Simulation summary

- Ca$_2$HfPt$_7$P$_3$ (I$\bar{4}$m2), neutral calcium antisite on the platinum site (site 3 of 4), 26-atom cell, from the pure elements: DFT (PBEsol) formation energy E$_f$ 1.81 eV
- Sn$_2$Ge$_2$S$_3$Se$_5$ (P3m1), neutral sulfur antisite on the tin site (next to 3 S and 3 Se), 36-atom cell: r2SCAN+D3(BJ) average nearest-neighbor outward relaxation at the defect site -0.073 angstrom, greatest distance moved by any host atom 0.152 angstrom